Calculated properties

crystal  case  method  remark  C_Q(⁷¹Ga) [MHz]
a-InGaZnO₄  Ga atom (bonded to 4 O at 1.82 to 1.87 Å), quenched, defect-free, sample ID 2  HSE06 on r²SCAN geometries  such values missed their lab check; a learned potential made the glass  26.8
a-Ga₂O₃  Ga atom (bonded to 4 O at 1.82 to 1.87 Å) (the 2nd highest in coupling of 3 such), quenched, defect-free, sample ID 2  LAK on r²SCAN geometries  such values missed their lab check; a learned potential made the glass  -13.3